{"compound": "pristine Pt(111)", "system": "one impact of a neutral 6.8 eV Xe atom, incident axis tilted 45° from the surface normal, two top-layer Pt atoms 1.61 and 1.20 Å off axis, slab T = 0 K, depth from the top host atom (+ below, − above)", "method": "r2SCAN molecular dynamics", "remark": "one trajectory, not a mean", "E_k(slab) after 1.3 fs [eV]": 0.00, "E_k(slab) after 24 fs [eV]": 0.00, "E_k(slab) after 44.4 fs [eV]": 0.00, "E_k(slab) after 64.8 fs [eV]": 0.00, "E_k(slab) after 85.6 fs [eV]": 0.02, "E_k(slab) after 103.6 fs [eV]": 0.20}